crystal & system & functional & remark & ΔQ (+1/0) [amu^½ Å] & largest atomic displacement between the +1 and 0 charge states [angstrom] \\
\hline
monoclinic hafnium dioxide & As$_{\mathrm{Hf}}$, spin state with total moment 0 μB for defect charge +1 and 1 μB for defect charge 0 & HISS & one charge is never the lowest (negative U) & 5.26 & 0.56 \\